We ran r2SCAN on CaYPt₂Ga₄ (Amm2, #38) and found that its states at the Fermi level per eV per atom of its element (Ca 3d) is 0.33, its states at the Fermi level per eV per atom of its element (Y 4d) is 0.68, its states at the Fermi level per eV per atom of its element (Pt 5d) is 0.21, its states at the Fermi level per eV per atom of its element (Ga 4s) is 0.041 and its states at the Fermi level per eV per atom of its element (Ga 4p) is 0.35.

When V₃Ni₆Ga (P2₁/m, #11) is calculated with r2SCAN, the states at the Fermi level per eV per atom of its element (V 3d) is 1.14, the states at the Fermi level per eV per atom of its element (Ni 3d) is 0.63, the states at the Fermi level per eV per atom of its element (Ga 4s) is 0.038 and the states at the Fermi level per eV per atom of its element (Ga 4p) is 0.18.